Relaxed structures from a DFT study of the reaction O-WF5* + tBuOH → O-WF4(OtBu)* + HF (co-reactant's ligand exchange; following O-H* + WF6 → O-WF5* + HF; the grafted W is bonded to one O of the surface) on α-cristobalite SiO2(101) with 4.9 single silanols per nm²

They can include metastable forms, forms that only their symmetry keeps from distorting, and reference structures, such as a clean host or a free molecule. Many lattices were held, and may come from another functional. Learned potentials proposed many of the starting structures, and made any amorphous part.

A slab (4 C, 5 F, 25 H, 65 O, 32 Si and 1 W atoms), relaxed in r2SCAN+rVV10 with the first 40 atoms held:
132
Lattice="12.8567 0 0 -2.0524 12.6918 0 0 0 27.5" pbc="T T F"
H 7.08 2.814 6
H 3.353 5.987 6
H -0.375 9.16 6
H 8.755 12.333 6
H 1.73 0.184 6.474
H 10.859 3.357 6.474
H 7.132 6.53 6.474
H 3.405 9.703 6.474
O 5.86 1.102 7.332
O 2.133 4.275 7.332
O 11.262 7.448 7.332
O 7.535 10.621 7.332
Si 6.589 2.542 7.355
Si 2.862 5.715 7.355
Si -0.866 8.888 7.355
Si 8.264 12.061 7.355
Si 2.254 0.294 7.843
O 9.266 0.518 7.774
Si 11.383 3.467 7.843
O 5.539 3.691 7.774
Si 7.656 6.64 7.843
O 1.812 6.864 7.774
Si 3.929 9.813 7.843
O 10.942 10.037 7.774
O 0 2.816 7.898
O 9.129 5.989 7.898
O 5.402 9.162 7.898
O 1.675 12.335 7.898
Si 5.232 0.017 8.345
O 2.383 1.84 8.29
Si 1.505 3.19 8.345
O 11.512 5.013 8.29
Si 10.634 6.363 8.345
O 7.785 8.186 8.29
Si 6.907 9.536 8.345
O 4.058 11.358 8.29
O 7.806 2.577 8.414
O 4.078 5.75 8.414
O 0.351 8.923 8.414
O 9.48 12.096 8.414
Si 9.112 1.722 8.846
Si 10.773 11.235 8.847
O 10.409 2.681 8.867
Si 5.379 4.892 8.855
O 6.68 5.85 8.864
Si 1.65 8.064 8.857
O 2.953 9.022 8.866
O -0.774 12.185 8.87
O 5.226 0.628 9.839
O 1.548 3.843 9.819
O 10.67 7.019 9.818
O 6.91 10.18 9.829
O 5.218 4.298 10.35
O 10.494 10.642 10.319
O 8.972 1.137 10.35
O 1.462 7.487 10.353
O 0.168 2.139 11.235
O 9.212 5.368 11.227
Si 4.615 0.422 11.318
Si 0.908 3.581 11.271
Si 10.013 6.774 11.263
O 5.509 8.548 11.324
Si 6.305 9.951 11.306
O 1.822 11.687 11.424
O -0.145 4.757 11.616
O 9.002 7.977 11.62
O 3.61 1.635 11.663
O 5.313 11.177 11.685
O -0.302 10.13 11.843
Si 11.098 10.808 11.81
Si 9.511 1.397 11.854
Si 5.719 4.528 11.877
Si 1.968 7.677 11.885
O 10.963 0.762 12.144
O 7.191 3.902 12.123
O 3.443 7.053 12.076
O 9.618 2.964 12.206
O 5.847 6.099 12.216
O -1.582 12.371 12.179
O 2.076 9.233 12.294
O 5.844 0.51 12.374
Si 12.537 1.071 12.357
O 2.066 3.626 12.397
Si 8.731 4.308 12.358
O 11.177 6.765 12.387
Si 4.973 7.449 12.4
O 7.502 9.997 12.392
Si 1.157 10.562 12.396
Si -0.36 5.902 12.745
Si 5.123 12.381 12.732
O 8.456 0.659 12.843
Si 3.393 2.784 12.792
O 4.674 3.768 12.848
O 0.928 6.869 12.832
Si 8.797 9.104 12.767
O 10.093 10.07 12.846
O -0.041 1.688 13.837
O 8.969 4.945 13.84
O 5.095 8.031 13.903
O 0.937 11.084 13.897
H 0.885 1.673 14.13
H 9.893 4.955 14.135
O 3.032 2.135 14.233
O -0.74 5.21 14.175
O 8.441 8.413 14.196
O 4.898 11.776 14.248
H 5.978 8.177 14.262
H 8.806 7.54 14.376
H 8.041 12.134 14.435
H -0.207 4.46 14.459
H 1.615 11.49 14.454
H 3.672 1.55 14.668
H 10.385 1.859 15.084
F 6.426 1.416 15.241
F 4.601 0.045 15.319
C 8.163 11.834 15.478
H 8.29 1.407 15.634
H 9.222 11.615 15.642
H 7.597 10.919 15.658
W 4.351 12.316 15.931
C 10.523 1.552 16.126
O 8.348 0.593 16.155
F 3.318 10.79 16.188
H 11.595 1.407 16.27
C 9.793 0.253 16.419
H 10.183 2.349 16.793
F 5.506 11.148 16.817
F 5.978 0.411 17.552
C 7.86 12.567 17.882
H 7.339 11.637 18.102
H 8.919 12.434 18.118
H 9.515 0.668 18.517

A slab (4 C, 5 F, 25 H, 65 O, 32 Si and 1 W atoms), relaxed in r2SCAN+rVV10 with the first 40 atoms held:
132
Lattice="12.8567 0 0 -2.0524 12.6918 0 0 0 27.5" pbc="T T F"
H 7.08 2.814 6
H 3.353 5.987 6
H -0.375 9.16 6
H 8.755 12.333 6
H 1.73 0.184 6.474
H 10.859 3.357 6.474
H 7.132 6.53 6.474
H 3.405 9.703 6.474
O 5.86 1.102 7.332
O 2.133 4.275 7.332
O 11.262 7.448 7.332
O 7.535 10.621 7.332
Si 6.589 2.542 7.355
Si 2.862 5.715 7.355
Si -0.866 8.888 7.355
Si 8.264 12.061 7.355
Si 2.254 0.294 7.843
O 9.266 0.518 7.774
Si 11.383 3.467 7.843
O 5.539 3.691 7.774
Si 7.656 6.64 7.843
O 1.812 6.864 7.774
Si 3.929 9.813 7.843
O 10.942 10.037 7.774
O 0 2.816 7.898
O 9.129 5.989 7.898
O 5.402 9.162 7.898
O 1.675 12.335 7.898
Si 5.232 0.017 8.345
O 2.383 1.84 8.29
Si 1.505 3.19 8.345
O 11.512 5.013 8.29
Si 10.634 6.363 8.345
O 7.785 8.186 8.29
Si 6.907 9.536 8.345
O 4.058 11.358 8.29
O 7.806 2.577 8.414
O 4.078 5.75 8.414
O 0.351 8.923 8.414
O 9.48 12.096 8.414
Si 9.11 1.723 8.849
O 10.411 2.677 8.867
Si 5.378 4.893 8.854
O 6.681 5.849 8.865
Si 1.649 8.065 8.854
O 2.953 9.02 8.866
Si 10.777 11.236 8.851
O -0.775 12.191 8.868
O 5.23 0.644 9.832
O 1.535 3.821 9.831
O 10.663 7.018 9.818
O 6.924 10.171 9.829
O 5.194 4.314 10.35
O 1.445 7.485 10.347
O 10.548 10.65 10.337
O 8.948 1.155 10.355
O 9.235 5.334 11.223
Si 4.575 0.419 11.287
O 0.115 2.15 11.272
Si 0.886 3.576 11.283
Si 10.001 6.76 11.26
O 5.485 8.523 11.285
Si 6.276 9.929 11.283
O 1.734 11.699 11.305
O 3.584 1.641 11.638
O -0.145 4.777 11.614
O 8.973 7.956 11.61
O 5.261 11.148 11.61
Si 9.448 1.38 11.878
Si 5.697 4.536 11.877
Si 1.949 7.678 11.876
Si 11.075 10.83 11.857
O -0.316 10.183 12.017
O 7.173 3.924 12.091
O 3.418 7.046 12.071
O 10.906 0.75 12.157
O 5.82 6.102 12.242
O -1.634 12.393 12.239
O 9.557 2.937 12.279
O 2.071 9.241 12.268
O 5.777 0.454 12.375
Si 12.467 1.088 12.391
O 2.036 3.605 12.42
Si 8.706 4.311 12.374
O 11.167 6.783 12.382
Si 4.946 7.452 12.389
O 7.45 9.967 12.396
Si 1.205 10.6 12.38
Si -0.375 5.915 12.746
Si 5.057 12.314 12.698
O 8.395 0.585 12.823
Si 3.38 2.775 12.785
O 4.651 3.767 12.838
O 0.907 6.895 12.838
Si 8.756 9.08 12.76
O 10.036 10.07 12.841
O 8.936 5.023 13.823
O 1.343 11.26 13.85
O -0.145 1.713 13.879
O 5.05 8.079 13.877
H 9.849 4.997 14.15
H 0.772 1.683 14.19
O 3.051 2.105 14.227
O -0.752 5.217 14.172
O 8.424 8.375 14.186
O 4.83 11.625 14.165
H 8.697 7.456 14.303
H 5.925 8.225 14.256
H -0.266 4.424 14.421
H 1.813 10.787 14.547
H 7.985 12.196 14.484
H 3.723 1.554 14.648
F 7.093 2.562 14.698
H 9.728 1.955 14.989
H 7.464 1.908 15.244
C 8.215 12.024 15.538
F 5.408 0.469 15.694
H 9.292 12.154 15.672
H 7.952 10.999 15.804
F 3.172 10.535 15.882
W 4.586 11.778 15.996
C 9.899 1.768 16.052
O 8.096 0.183 16.161
H 10.96 1.932 16.248
C 9.546 0.339 16.419
F 5.639 10.305 16.412
H 9.32 2.483 16.642
F 4.153 11.98 17.8
C 9.728 0.06 17.9
H 7.372 11.732 18.142
H 10.783 0.179 18.157
H 9.142 0.758 18.501

A slab (4 C, 5 F, 25 H, 65 O, 32 Si and 1 W atoms), relaxed in r2SCAN+rVV10 with the first 40 atoms held:
132
Lattice="12.8567 0 0 -2.0524 12.6918 0 0 0 27.5" pbc="T T F"
H 7.08 2.814 6
H 3.353 5.987 6
H -0.375 9.16 6
H 8.755 12.333 6
H 1.73 0.184 6.474
H 10.859 3.357 6.474
H 7.132 6.53 6.474
H 3.405 9.703 6.474
O 5.86 1.102 7.332
O 2.133 4.275 7.332
O 11.262 7.448 7.332
O 7.535 10.621 7.332
Si 6.589 2.542 7.355
Si 2.862 5.715 7.355
Si -0.866 8.888 7.355
Si 8.264 12.061 7.355
Si 2.254 0.294 7.843
O 9.266 0.518 7.774
Si 11.383 3.467 7.843
O 5.539 3.691 7.774
Si 7.656 6.64 7.843
O 1.812 6.864 7.774
Si 3.929 9.813 7.843
O 10.942 10.037 7.774
O 0 2.816 7.898
O 9.129 5.989 7.898
O 5.402 9.162 7.898
O 1.675 12.335 7.898
Si 5.232 0.017 8.345
O 2.383 1.84 8.29
Si 1.505 3.19 8.345
O 11.512 5.013 8.29
Si 10.634 6.363 8.345
O 7.785 8.186 8.29
Si 6.907 9.536 8.345
O 4.058 11.358 8.29
O 7.806 2.577 8.414
O 4.078 5.75 8.414
O 0.351 8.923 8.414
O 9.48 12.096 8.414
Si 9.109 1.721 8.846
Si 5.376 4.891 8.85
Si 10.78 11.239 8.846
O 10.408 2.679 8.866
O 6.68 5.846 8.867
Si 1.647 8.064 8.854
O 2.953 9.018 8.868
O -0.772 12.192 8.865
O 5.263 0.639 9.836
O 1.563 3.842 9.818
O 10.633 7.011 9.827
O 6.929 10.14 9.846
O 8.945 1.137 10.344
O 5.181 4.28 10.333
O 1.416 7.49 10.346
O 10.561 10.663 10.332
O 0.157 2.123 11.192
Si 4.629 0.364 11.29
Si 0.909 3.554 11.258
O 9.216 5.353 11.264
Si 10.012 6.769 11.296
O 5.495 8.486 11.301
Si 6.321 9.875 11.32
O 1.831 11.623 11.277
O -0.139 4.727 11.608
O 3.596 1.546 11.657
O 9.011 7.958 11.714
O 5.311 11.103 11.668
Si -1.736 10.85 11.838
Si 9.489 1.365 11.852
Si 5.689 4.471 11.857
Si 1.953 7.627 11.868
O 3.427 6.988 11.979
O -0.275 10.177 11.96
O 10.949 0.733 12.085
O 7.165 3.838 12.062
O 9.595 2.931 12.223
O 5.82 6.03 12.242
O -1.562 12.412 12.222
Si 12.503 1.089 12.337
Si 8.693 4.264 12.338
O 2.08 9.178 12.317
O 5.821 0.409 12.395
O 2.067 3.568 12.389
O 11.206 6.74 12.383
Si 4.944 7.391 12.371
O 7.478 9.904 12.441
Si 1.242 10.558 12.352
Si 5.127 12.303 12.714
O 8.436 0.603 12.822
Si 3.377 2.702 12.773
O 4.665 3.679 12.829
Si -0.356 5.853 12.755
O 0.938 6.822 12.84
O 10.09 10.127 12.832
Si 8.835 9.109 12.86
O -0.144 1.786 13.797
O 8.799 4.885 13.85
O 1.377 11.28 13.803
O 5.064 7.976 13.866
H 0.751 1.728 14.164
O 3.026 2.041 14.217
O -0.719 5.132 14.169
H 9.691 5.086 14.172
O 4.942 11.663 14.224
H -0.408 4.228 14.295
H 5.734 7.515 14.423
O 8.793 8.545 14.357
H 3.508 1.252 14.491
H 1.631 10.728 14.551
H 7.515 5.99 14.657
H 8.083 7.991 14.73
O 7.007 6.636 15.188
H 6.298 4.066 15.364
H 4.85 5.091 15.397
F 3.295 10.022 15.561
C 5.714 4.759 15.978
F 5.887 9.984 16.048
W 4.593 11.291 15.979
F 3.233 12.566 16.001
C 6.563 5.947 16.404
H 8.384 4.792 16.6
H 4.897 7.314 16.593
F 5.79 12.573 16.551
H 5.352 4.211 16.852
C 7.795 5.508 17.18
C 5.752 6.967 17.18
H 8.422 6.37 17.42
H 6.368 7.83 17.442
F 4.214 10.967 17.768
H 7.502 5.023 18.114
H 5.375 6.518 18.101

A slab (4 C, 5 F, 25 H, 65 O, 32 Si and 1 W atoms), relaxed in r2SCAN+rVV10 with the first 40 atoms held:
132
Lattice="12.8567 0 0 -2.0524 12.6918 0 0 0 27.5" pbc="T T F"
H 7.08 2.814 6
H 3.353 5.987 6
H -0.375 9.16 6
H 8.755 12.333 6
H 1.73 0.184 6.474
H 10.859 3.357 6.474
H 7.132 6.53 6.474
H 3.405 9.703 6.474
O 5.86 1.102 7.332
O 2.133 4.275 7.332
O 11.262 7.448 7.332
O 7.535 10.621 7.332
Si 6.589 2.542 7.355
Si 2.862 5.715 7.355
Si -0.866 8.888 7.355
Si 8.264 12.061 7.355
Si 2.254 0.294 7.843
O 9.266 0.518 7.774
Si 11.383 3.467 7.843
O 5.539 3.691 7.774
Si 7.656 6.64 7.843
O 1.812 6.864 7.774
Si 3.929 9.813 7.843
O 10.942 10.037 7.774
O 0 2.816 7.898
O 9.129 5.989 7.898
O 5.402 9.162 7.898
O 1.675 12.335 7.898
Si 5.232 0.017 8.345
O 2.383 1.84 8.29
Si 1.505 3.19 8.345
O 11.512 5.013 8.29
Si 10.634 6.363 8.345
O 7.785 8.186 8.29
Si 6.907 9.536 8.345
O 4.058 11.358 8.29
O 7.806 2.577 8.414
O 4.078 5.75 8.414
O 0.351 8.923 8.414
O 9.48 12.096 8.414
Si 9.109 1.722 8.846
Si 10.776 11.239 8.844
O 10.409 2.678 8.865
Si 5.376 4.889 8.854
O 6.678 5.848 8.866
Si 1.65 8.066 8.856
O 2.956 9.019 8.867
O -0.771 12.187 8.87
O 5.276 0.64 9.834
O 1.556 3.844 9.817
O 10.648 7.007 9.827
O 6.911 10.16 9.837
O 8.953 1.128 10.341
O 5.182 4.282 10.338
O 10.525 10.66 10.33
O 1.443 7.513 10.36
O 0.178 2.117 11.206
Si 4.646 0.362 11.289
Si 0.921 3.556 11.266
O 9.21 5.368 11.273
Si 10.022 6.766 11.293
O 5.543 8.491 11.341
Si 6.325 9.904 11.316
O 1.901 11.597 11.284
O 3.596 1.533 11.641
O -0.131 4.723 11.629
O 9.039 7.989 11.673
O 5.304 11.109 11.701
Si 9.503 1.38 11.844
Si -1.729 10.841 11.815
Si 5.703 4.46 11.864
Si 1.957 7.662 11.891
O -0.271 10.165 11.896
O 7.181 3.836 12.047
O 3.436 7.038 12.043
O 10.961 0.736 12.082
O 9.615 2.945 12.192
O 5.82 6.024 12.239
O -1.567 12.394 12.229
Si 12.513 1.085 12.346
O 5.834 0.436 12.4
O 2.09 3.573 12.383
Si 8.703 4.274 12.362
O 11.214 6.749 12.385
Si 4.973 7.386 12.392
O 2.068 9.205 12.37
O 7.521 9.973 12.398
Si 1.223 10.59 12.367
Si 5.138 12.334 12.727
O 8.456 0.618 12.82
Si 3.388 2.686 12.766
O 4.679 3.658 12.83
Si -0.348 5.86 12.765
O 0.944 6.832 12.841
Si 8.837 9.125 12.813
O 10.134 10.104 12.867
O -0.13 1.76 13.812
O 1.238 11.352 13.788
O 8.807 4.864 13.864
O 5.217 7.909 13.907
H 0.768 1.704 14.175
O 3.023 1.993 14.193
H 9.685 5.048 14.22
O -0.693 5.164 14.193
H -0.386 4.26 14.33
O 8.682 8.524 14.303
O 4.964 11.717 14.251
H 3.419 1.133 14.388
H 4.537 8.421 14.36
H 0.463 11.166 14.39
H 7.817 8.178 14.555
H -1.69 10.682 14.679
H 11.386 8.262 14.837
H 0.292 8.513 14.893
O -0.922 10.873 15.238
F 3.594 9.741 15.344
C -0.622 8.479 15.494
F 6.066 10.051 16.01
W 4.61 11.191 15.965
F 3.103 12.26 16.023
H -0.53 7.651 16.202
C -0.831 9.797 16.227
H 9.879 9.589 16.376
H 1.277 10.181 16.477
F 5.648 12.522 16.693
C 10.734 9.788 17.029
C 0.369 10.149 17.085
H 10.585 10.751 17.525
H 0.231 11.122 17.561
F 4.17 10.64 17.679
H 10.763 9.005 17.791
H 0.508 9.396 17.863

A slab (4 C, 5 F, 25 H, 65 O, 32 Si and 1 W atoms), relaxed in r2SCAN+rVV10 with the first 40 atoms held:
132
Lattice="12.8567 0 0 -2.0524 12.6918 0 0 0 27.5" pbc="T T F"
H 7.08 2.814 6
H 3.353 5.987 6
H -0.375 9.16 6
H 8.755 12.333 6
H 1.73 0.184 6.474
H 10.859 3.357 6.474
H 7.132 6.53 6.474
H 3.405 9.703 6.474
O 5.86 1.102 7.332
O 2.133 4.275 7.332
O 11.262 7.448 7.332
O 7.535 10.621 7.332
Si 6.589 2.542 7.355
Si 2.862 5.715 7.355
Si -0.866 8.888 7.355
Si 8.264 12.061 7.355
Si 2.254 0.294 7.843
O 9.266 0.518 7.774
Si 11.383 3.467 7.843
O 5.539 3.691 7.774
Si 7.656 6.64 7.843
O 1.812 6.864 7.774
Si 3.929 9.813 7.843
O 10.942 10.037 7.774
O 0 2.816 7.898
O 9.129 5.989 7.898
O 5.402 9.162 7.898
O 1.675 12.335 7.898
Si 5.232 0.017 8.345
O 2.383 1.84 8.29
Si 1.505 3.19 8.345
O 11.512 5.013 8.29
Si 10.634 6.363 8.345
O 7.785 8.186 8.29
Si 6.907 9.536 8.345
O 4.058 11.358 8.29
O 7.806 2.577 8.414
O 4.078 5.75 8.414
O 0.351 8.923 8.414
O 9.48 12.096 8.414
Si 9.108 1.721 8.844
Si 5.375 4.889 8.848
Si 10.78 11.238 8.846
O 10.408 2.675 8.866
O 6.675 5.85 8.868
Si 1.648 8.066 8.851
O 2.957 9.018 8.868
O -0.772 12.192 8.865
O 5.28 0.659 9.824
O 1.543 3.84 9.821
O 10.636 7.014 9.825
O 6.924 10.137 9.853
O 8.933 1.114 10.332
O 5.173 4.268 10.326
O 1.435 7.503 10.348
O 10.578 10.646 10.33
Si 4.651 0.383 11.276
O 0.193 2.149 11.275
Si 0.936 3.585 11.294
O 9.233 5.355 11.273
Si 10.042 6.758 11.306
Si 6.377 9.896 11.349
O 1.876 11.632 11.258
O 5.559 8.501 11.402
O 3.606 1.545 11.652
O -0.092 4.767 11.665
O 9.036 7.95 11.732
O 5.347 11.098 11.734
Si 9.529 1.356 11.819
Si 5.735 4.423 11.834
Si -1.694 10.846 11.826
Si 1.993 7.648 11.859
O -0.226 10.174 11.939
O 10.975 0.677 12.002
O 7.214 3.798 11.98
O 3.465 6.986 11.951
O 9.66 2.919 12.162
O 5.852 5.989 12.226
O -1.519 12.409 12.188
Si 8.738 4.235 12.337
O 2.152 9.202 12.302
Si 1.287 10.569 12.33
O 5.855 0.441 12.368
Si 12.508 1.063 12.352
O 2.139 3.61 12.378
O 11.249 6.757 12.373
Si 4.98 7.338 12.359
O 7.546 9.93 12.453
Si 5.157 12.351 12.716
O 8.48 0.623 12.824
Si 3.412 2.703 12.774
O 4.729 3.644 12.835
Si -0.303 5.907 12.806
O 10.152 10.12 12.84
O 0.993 6.878 12.856
Si 8.896 9.105 12.871
O 1.423 11.308 13.778
O 12.579 1.649 13.857
O 8.946 4.741 13.853
O 5.11 7.725 13.939
H 0.585 1.882 14.221
O 3.072 2.027 14.212
O -0.487 5.28 14.282
H 8.308 5.379 14.252
H 5.28 8.615 14.264
O 4.928 11.775 14.259
H 3.377 1.125 14.361
O 8.815 8.564 14.374
H 11.509 4.892 14.473
H 1.627 10.756 14.541
H 6.435 6.705 14.693
H 8.267 7.812 14.672
O 7.278 6.424 15.103
H 6.806 3.858 15.593
F 3.287 10.184 15.637
H 5.268 4.743 15.663
F 5.837 9.794 15.683
W 4.755 11.283 16.005
C 6.208 4.553 16.189
C 6.97 5.85 16.42
F 3.57 12.651 16.362
H 8.91 4.899 16.501
F 6.196 12.302 16.514
H 5.195 7.063 16.683
H 5.97 4.073 17.142
C 8.315 5.608 17.08
H 8.871 6.544 17.169
C 6.14 6.859 17.197
H 6.685 7.799 17.312
F 4.632 10.724 17.767
H 8.169 5.196 18.081
H 5.905 6.47 18.19

A slab (4 C, 5 F, 25 H, 65 O, 32 Si and 1 W atoms), relaxed in r2SCAN+rVV10 with the first 40 atoms held:
132
Lattice="12.8567 0 0 -2.0524 12.6918 0 0 0 27.5" pbc="T T F"
H 7.08 2.814 6
H 3.353 5.987 6
H -0.375 9.16 6
H 8.755 12.333 6
H 1.73 0.184 6.474
H 10.859 3.357 6.474
H 7.132 6.53 6.474
H 3.405 9.703 6.474
O 5.86 1.102 7.332
O 2.133 4.275 7.332
O 11.262 7.448 7.332
O 7.535 10.621 7.332
Si 6.589 2.542 7.355
Si 2.862 5.715 7.355
Si -0.866 8.888 7.355
Si 8.264 12.061 7.355
Si 2.254 0.294 7.843
O 9.266 0.518 7.774
Si 11.383 3.467 7.843
O 5.539 3.691 7.774
Si 7.656 6.64 7.843
O 1.812 6.864 7.774
Si 3.929 9.813 7.843
O 10.942 10.037 7.774
O 0 2.816 7.898
O 9.129 5.989 7.898
O 5.402 9.162 7.898
O 1.675 12.335 7.898
Si 5.232 0.017 8.345
O 2.383 1.84 8.29
Si 1.505 3.19 8.345
O 11.512 5.013 8.29
Si 10.634 6.363 8.345
O 7.785 8.186 8.29
Si 6.907 9.536 8.345
O 4.058 11.358 8.29
O 7.806 2.577 8.414
O 4.078 5.75 8.414
O 0.351 8.923 8.414
O 9.48 12.096 8.414
Si 9.104 1.721 8.843
Si 5.382 4.895 8.846
Si 10.774 11.236 8.848
O 10.41 2.671 8.867
O 6.681 5.853 8.865
Si 1.651 8.065 8.86
O 2.955 9.021 8.866
O -0.774 12.187 8.87
O 5.241 0.629 9.843
O 1.566 3.795 9.846
O 10.681 7.018 9.817
O 6.924 10.178 9.828
O 8.879 1.147 10.334
O 5.222 4.299 10.337
O 10.512 10.64 10.324
O 1.467 7.494 10.361
O 9.278 5.304 11.201
Si 4.607 0.375 11.304
O 0.136 2.114 11.257
Si 0.924 3.526 11.302
Si 10.038 6.733 11.262
O 5.5 8.508 11.264
Si 6.3 9.909 11.288
O 1.783 11.652 11.312
O -0.094 4.733 11.638
O 8.995 7.908 11.628
O 3.612 1.588 11.686
O 5.287 11.116 11.668
Si 9.462 1.345 11.829
Si 11.071 10.798 11.832
Si 5.747 4.53 11.851
Si 1.967 7.68 11.897
O -0.319 10.14 11.924
O 10.908 0.659 11.958
O 7.215 3.9 12.09
O 3.443 7.054 12.093
O 9.612 2.899 12.231
O 5.858 6.094 12.216
O -1.628 12.354 12.24
Si 12.435 1.039 12.339
Si 8.763 4.27 12.344
O 2.069 9.236 12.311
O 5.806 0.419 12.405
O 11.205 6.741 12.381
Si 4.981 7.443 12.381
O 7.477 9.924 12.394
Si 1.172 10.579 12.381
O 2.068 3.526 12.458
Si 5.106 12.308 12.724
O 8.424 0.595 12.826
Si 3.445 2.754 12.801
O 4.703 3.762 12.812
Si -0.337 5.876 12.761
O 0.935 6.867 12.847
Si 8.78 9.041 12.767
O 10.063 10.025 12.838
O 12.566 1.669 13.823
O 8.98 4.954 13.808
O 5.14 8.065 13.867
O 1.239 11.179 13.871
H 9.885 4.916 14.152
O -0.714 5.174 14.184
H 6.034 8.171 14.217
O 8.44 8.344 14.196
O 4.918 11.67 14.237
H 0.543 11.777 14.223
O 3.325 2.13 14.307
H 8.761 7.446 14.339
H 0.318 1.14 14.396
H -0.303 4.322 14.376
H 4.15 1.777 14.67
O 1.547 0.209 15.112
H 2.191 0.942 15.173
F 5.204 0.31 15.602
H -1.327 10.474 15.569
H 10.157 11.599 15.587
F 3.231 10.341 15.855
W 4.451 11.706 16.008
C 11.026 11.251 16.151
F 7.722 0.368 16.348
C -0.882 12.402 16.438
F 5.734 10.482 16.504
H 0.88 11.156 16.581
H 12.445 1.174 16.656
H 10.674 10.809 17.086
C 0.48 0.837 17.191
C 0.372 11.932 17.157
H 3.12 0.07 17.314
H 1.156 1.688 17.319
F 3.898 11.912 17.771
H 0.114 11.522 18.137
H 0.175 0.5 18.185

A slab (5 F, 15 H, 64 O, 32 Si and 1 W atoms), relaxed in r2SCAN+rVV10 with the first 40 atoms held:
117
Lattice="12.8567 0 0 -2.0524 12.6918 0 0 0 27.5" pbc="T T F"
H 7.08 2.814 6
H 3.353 5.987 6
H -0.375 9.16 6
H 8.755 12.333 6
H 1.73 0.184 6.474
H 10.859 3.357 6.474
H 7.132 6.53 6.474
H 3.405 9.703 6.474
O 5.86 1.102 7.332
O 2.133 4.275 7.332
O 11.262 7.448 7.332
O 7.535 10.621 7.332
Si 6.589 2.542 7.355
Si 2.862 5.715 7.355
Si -0.866 8.888 7.355
Si 8.264 12.061 7.355
Si 2.254 0.294 7.843
O 9.266 0.518 7.774
Si 11.383 3.467 7.843
O 5.539 3.691 7.774
Si 7.656 6.64 7.843
O 1.812 6.864 7.774
Si 3.929 9.813 7.843
O 10.942 10.037 7.774
O 0 2.816 7.898
O 9.129 5.989 7.898
O 5.402 9.162 7.898
O 1.675 12.335 7.898
Si 5.232 0.017 8.345
O 2.383 1.84 8.29
Si 1.505 3.19 8.345
O 11.512 5.013 8.29
Si 10.634 6.363 8.345
O 7.785 8.186 8.29
Si 6.907 9.536 8.345
O 4.058 11.358 8.29
O 7.806 2.577 8.414
O 4.078 5.75 8.414
O 0.351 8.923 8.414
O 9.48 12.096 8.414
Si 9.11 1.722 8.848
O 10.41 2.678 8.867
Si 5.379 4.892 8.855
O 6.68 5.849 8.865
Si 1.649 8.065 8.855
O 2.954 9.021 8.867
Si 10.776 11.237 8.851
O -0.773 12.188 8.868
O 5.247 0.638 9.837
O 1.541 3.829 9.825
O 10.669 7.016 9.818
O 6.912 10.17 9.832
O 10.528 10.658 10.336
O 8.944 1.149 10.35
O 5.199 4.308 10.351
O 1.45 7.49 10.351
O 0.141 2.129 11.243
O 9.211 5.344 11.209
Si 4.584 0.399 11.287
Si 0.89 3.565 11.274
Si 10.001 6.758 11.258
O 5.494 8.51 11.295
Si 6.286 9.917 11.294
O 1.749 11.678 11.283
O 3.587 1.615 11.637
O -0.151 4.752 11.612
O 8.982 7.959 11.604
O 5.27 11.131 11.656
Si 9.463 1.385 11.867
Si 5.694 4.518 11.882
Si 1.942 7.67 11.886
Si 11.068 10.826 11.853
O -0.323 10.166 11.969
O 10.917 0.749 12.124
O 7.17 3.903 12.113
O 3.416 7.051 12.088
O 9.575 2.948 12.241
O -1.629 12.384 12.249
O 5.808 6.082 12.257
O 2.053 9.231 12.296
O 5.773 0.425 12.397
Si 12.476 1.086 12.377
O 2.05 3.605 12.401
Si 8.71 4.308 12.356
O 11.163 6.758 12.383
Si 4.949 7.443 12.4
O 7.463 9.959 12.398
Si 1.187 10.593 12.354
Si -0.381 5.887 12.749
Si 5.083 12.326 12.709
O 8.393 0.622 12.818
Si 3.372 2.751 12.778
O 4.658 3.729 12.841
O 0.899 6.873 12.835
Si 8.766 9.071 12.765
O 10.048 10.055 12.845
O -0.152 1.752 13.844
O 8.927 5 13.816
O 1.3 11.3 13.808
O 5.071 8.075 13.886
H 0.748 1.691 14.197
O 3.018 2.077 14.212
H 9.83 4.955 14.166
O -0.752 5.185 14.171
O 8.422 8.351 14.179
O 4.892 11.679 14.218
H 8.728 7.446 14.311
H 5.952 8.19 14.263
H -0.328 4.347 14.384
H 3.611 1.414 14.586
H 1.583 10.763 14.555
F 5.179 0.2 15.715
F 3.123 10.304 15.711
W 4.441 11.593 15.992
F 5.649 10.249 16.33
F 7.728 0.203 16.408
F 3.954 11.612 17.779
